{"compound": "Cr4InLiS8", "space_group": "F-43m", "method": "r²SCAN", "mean Bader basin volume (Li) [Å³]": 3.6, "mean Bader basin volume (In) [Å³]": 18.9, "mean Bader basin volume (Cr) [Å³]": 9.8, "mean Bader basin volume (S) [Å³]": 25.3}
{"compound": "ZnCrTiP3O12", "space_group": "R3c", "method": "r2SCAN+U", "mean Bader basin volume (Zn) [Å³]": 10.1, "mean Bader basin volume (Cr) [Å³]": 7.5, "mean Bader basin volume (Ti) [Å³]": 6.8, "mean Bader basin volume (P) [Å³]": 2.8, "mean Bader basin volume (O) [Å³]": 15.0}
{"compound": "Al7Pd16Zr6", "space_group": "Fm-3m", "method": "r²SCAN", "mean Bader basin volume (Zr) [Å³]": 15.1, "mean Bader basin volume (Pd) [Å³]": 20.7, "mean Bader basin volume (Al) [Å³]": 6.6}
{"compound": "Cs5Sb2Br12", "space_group": "C2/m", "method": "r2SCAN+rVV10", "mean Bader basin volume (Cs) [Å³]": 38.4, "mean Bader basin volume (Sb) [Å³]": 19.0, "mean Bader basin volume (Br) [Å³]": 39.5}
{"compound": "Pd2Ni3Fe2", "space_group": "C2/m", "method": "r²SCAN", "mean Bader basin volume (Fe) [Å³]": 10.7, "mean Bader basin volume (Ni) [Å³]": 11.4, "mean Bader basin volume (Pd) [Å³]": 15.5}
{"compound": "BeCdS2", "space_group": "I-42d", "method": "r²SCAN", "mean Bader basin volume (Cd) [Å³]": 19.2, "mean Bader basin volume (Be) [Å³]": 2.0, "mean Bader basin volume (S) [Å³]": 27.4}
{"compound": "Gd3ONTe2", "space_group": "Pnma", "method": "r²SCAN", "mean Bader basin volume (Gd) [Å³]": 17.4, "mean Bader basin volume (O) [Å³]": 13.1, "mean Bader basin volume (N) [Å³]": 16.9, "mean Bader basin volume (Te) [Å³]": 43.1}
{"compound": "Mg2Ag8Au", "space_group": "C2/m", "method": "r²SCAN", "mean Bader basin volume (Mg) [Å³]": 6.3, "mean Bader basin volume (Ag) [Å³]": 19.9, "mean Bader basin volume (Au) [Å³]": 20.2}
{"compound": "GaZnHf2", "space_group": "P4/mmm", "method": "r²SCAN", "mean Bader basin volume (Hf) [Å³]": 16.5, "mean Bader basin volume (Zn) [Å³]": 17.9, "mean Bader basin volume (Ga) [Å³]": 20.4}
{"compound": "TlV2O13I3", "space_group": "Ima2", "method": "r²SCAN", "mean Bader basin volume (Tl) [Å³]": 32.0, "mean Bader basin volume (V) [Å³]": 6.5, "mean Bader basin volume (I) [Å³]": 15.2, "mean Bader basin volume (O) [Å³]": 15.0}
{"compound": "AuCu2Pd5", "space_group": "Immm", "method": "r²SCAN", "mean Bader basin volume (Pd) [Å³]": 15.2, "mean Bader basin volume (Cu) [Å³]": 11.3, "mean Bader basin volume (Au) [Å³]": 18.1}
{"compound": "walstromite (Ca2BaSi3O9)", "method": "r²SCAN", "mean Bader basin volume (Ba) [Å³]": 23.9, "mean Bader basin volume (Ca) [Å³]": 12.0, "mean Bader basin volume (Si) [Å³]": 2.8, "mean Bader basin volume (O) [Å³]": 15.9}
{"compound": "Ir2TiZrCa", "space_group": "I-4m2", "method": "r²SCAN", "mean Bader basin volume (Ca) [Å³]": 14.2, "mean Bader basin volume (Zr) [Å³]": 15.0, "mean Bader basin volume (Ti) [Å³]": 11.7, "mean Bader basin volume (Ir) [Å³]": 31.9}
{"compound": "NpMgRbTe3", "space_group": "Cmcm", "method": "r2SCAN+rVV10", "mean Bader basin volume (Rb) [Å³]": 30.1, "mean Bader basin volume (Mg) [Å³]": 7.2, "mean Bader basin volume (Np) [Å³]": 23.9, "mean Bader basin volume (Te) [Å³]": 53.0}
{"compound": "GaHPo", "space_group": "Cm", "method": "r2SCAN+rVV10", "mean Bader basin volume (Ga) [Å³]": 21.7, "mean Bader basin volume (H) [Å³]": 10.1, "mean Bader basin volume (Po) [Å³]": 46.1}
{"compound": "TiLiRbSe3", "space_group": "C2/c", "method": "r2SCAN+rVV10", "mean Bader basin volume (Rb) [Å³]": 27.5, "mean Bader basin volume (Li) [Å³]": 3.9, "mean Bader basin volume (Ti) [Å³]": 10.5, "mean Bader basin volume (Se) [Å³]": 37.7}